Simulation summary

* SiO2(101) (α-cristobalite, 4.9 single silanols/nm²), band of the O-H stretch of hydrogen-bonded OH bonded to Si (mixed with the O-H stretch of weakly hydrogen-bonded OH bonded to Hf and Si; one mode per cell) at the reacting site after the step O-HfCl3* + Me2NNH2 → O-HfCl2(NHNMe2)* + HCl (earlier: HfCl4 binds at O-H and loses Cl as HCl), 1.6 nm² cell: rev-vdW-DF2 (remark: such values missed their lab check in r2SCAN+rVV10; the product may have lower forms) harmonic wavenumber 3496 cm-1